Crystal & Symmetry & System & Method & Remark & Result \\
\hline
SiH(CH$_3$)$_2$* → Si(CH$_3$)$_2$* + H* on Ru(0001) & - & - & rev-vdW-DF2 & - & breaking Si-H bond distance at the TS 2.33 angstrom; absolute value of the transition-state imaginary frequency, frozen slab 355 cm⁻¹; Bader charge on the adsorbate in the transition state (net) 0.28 e \\
amorphous InGaZnO_x (In/Ga/Zn molar ratio 4/2/3) & - & O atom (bonded to 3 In; to 4 In without the defect; 2.96 Å from the defect) at an O vacancy holding one H (charge +1; as H on metal; the missing O was bonded to 3 In; nearest metals In at 2.0 Å, In at 2.5 Å, Zn at 2.8 Å, In at 2.9 Å and In at 3.3 Å) & r2SCAN & not checked against measurements; a learned potential made the glass; without the cell's charged background, about 0.2 eV higher per unit of positive charge; with the core hole its sign may differ & ΔE$_B$(O 1s, initial state) with respect to the pristine-film O average -0.11 eV; O 1s BE shift (initial state only, same atom, defective minus pristine) -0.47 eV \\
α-quartz SiO$_2$ & P3$_2$21, no. 154 & Si-site Sc ($\mathrm{Sc_{Si}}$), net magnetization 2 μB (q = +1), 1 μB (q = 0), metastable geometry for q = +1 & HISS & the same atoms are lower as another defect; this method missed its lab check & (+/0) donor level above the valence band 0.95 eV; donor ionization energy (+/0) 8.03 eV \\
Ir(c-CCHCHCHCH)(C$_2$H$_4$)$_2$* → Ir(C$_2$H$_4$)$_2$* + c-CCHCHCHCH* on Ir(211) & - & - & harmonic transition-state theory on rev-vdW-DF2 & this method missed its lab check on barriers; the barrier may be too low, as DFT didn't follow the whole path & decadic logarithm of the forward rate coefficient in s⁻¹ at 200 °C 5.7; decadic logarithm of the forward rate coefficient in s⁻¹ at 300 °C 6.9; decadic logarithm of the forward rate coefficient in s⁻¹ at 400 °C 7.7; log10 of the reverse rate constant in s⁻¹ at 300 °C, per site at unit coverages 7.0 \\
hexagonal YRu$_3$B$_2$ & P6/mmm, no. 191 & r2SCAN lattice parameters and atomic positions & r2SCAN & - & mean Fermi velocity v$_F$ 4.59 ×10⁵ m/s \\
N2 adsorbed on β-Si3N4(0001) with 6.0 OH and 6.0 NH per nm² & - & coverage 0.67 per nm², intact & RPBE-D3//r²SCAN+rVV10 & not checked against measurements; the surface is metastable, as it has a lower form & adsorption energy (negative if bound) -0.15 eV \\
gas-phase ion-pair formation e⁻ + ZnEt(OSiMe3) → ZnEt⁺ + OSiMe3⁻ + e⁻ & - & - & PBE0-D3(BJ)//ωB97X-D3(BJ) & not checked against measurements & thermochemical threshold at 0 K 8.60 eV \\
fluorine-doped silicate glass (SiOF) with 7 at% F (Si$_{36}$F$_8$O$_{68}$ supercell) & - & reaction Si-O + NH3 → Si-NH2 + H-O of one molecule with one Si-O bond, one Si–O–Si linkage of 135° picked for low TS energy, reacting bond 1.61 Å, with 1 F and 3 O on the attacked Si and 2 Si on the leaving O & r²SCAN+rVV10 & this method missed its lab check on reaction energies; the glass is a bond-switching model & reaction energy ΔE referenced to the isolated molecule and the bare glass, negative if favorable 0.12 eV \\
gas-phase oxygen transfer Ir(C2H4)Cp + N2O → IrO(C2H4)Cp + N2 & - & - & ωB97M-V//ωB97X-D3(BJ) & this method missed its lab check on transition metals' reaction enthalpies & enthalpy of reaction at 298 K -210.9 kJ mol⁻¹; Δ$_r$G(100 °C, 1 bar) -209.6 kJ mol⁻¹; Δ$_r$G(200 °C, 1 bar) -209.5 kJ mol⁻¹; Δ$_r$G(300 °C, 1 bar) -209.5 kJ mol⁻¹; Δ$_r$G(400 °C, 1 bar) -209.5 kJ mol⁻¹ \\
Au & Fm-3m & in tension along [100], other stresses relaxed & RPBE & - & true stress at 1% elongation 0.27 GPa; true stress at 2.5% elongation 0.79 GPa; true stress at 5% elongation 1.86 GPa; true stress at 7.5% elongation 3.10 GPa \\
a free-standing (110) film of 6 cation layers cut from monoclinic (P21/c) ZrO2 & - & bare & one-shot HSE06 on r²SCAN+rVV10 orbitals and geometries & this method missed its lab check; the k-mesh can miss a band edge & ionization energy from the bulk VBM averaged over both surfaces 6.79 eV \\
gas-phase dissociative ionization e⁻ + SnMe3(SiH3) → SnMe2(SiH3) + CH3⁺ + 2 e⁻ & - & - & ωB97M-V//ωB97X-D3(BJ) & not checked against measurements & thermochemical threshold at 0 K 12.64 eV \\